Simulation summary

Within DFT (PBE), P_Si (next to 4 Si) in SnSi3 in R3m, No. 160 (1 in 21) (remark: doubtful: the moment doesn't fit the electron count, so bands are partly filled on this k-mesh) is found to have a net spin moment of the cell of 0.554 μB and a largest spin moment on one atom of 0.021 μB.

Hf2Zr2C3N in R-3m, No. 166 was studied in DFT-LDA, where its density of states within about 0.4 eV of the Fermi level equals 0.153 states/eV per atom.

Within DFT (PBEsol), a neutral Si interstitial in GeSiO4 in P21 (24-atom cell, from the pure elements) is found to have a formation energy of 0.74 eV.

A slab model of the (110) surface of PbBi (about 12 Å thick ({100} on the underlying cubic axes), with Ga for the outermost Pb) was studied in DFT (PBEsol) (remark: doubtful), where its density of states within about 0.2 eV of the Fermi level equals 0.458 states/eV per atom.